{"formula": "Al1 As2 In1", "sg": "R3m", "xc": "HSE06 with spin-orbit coupling", "ΔE_g (smallest vertical gap minus band gap, HSE06 with SOC) [eV]": 0.00, "SOC-induced band gap narrowing (HSE06) [eV]": 0.13}
{"formula": "H5 La1 Ru1", "sg": "Immm", "xc": "r2SCAN", "incompressibility [GPa]": 73}